DFT results

Ga2InB2P5 (space group I-4m2) (-0.5% biaxial strain in the (001) plane) was studied in PET-OMAD-S (machine-learned potential), where its E_strained − E_unstrained equals 0.480 meV/atom and its average in-plane stress (tensile positive) equals -0.917 GPa.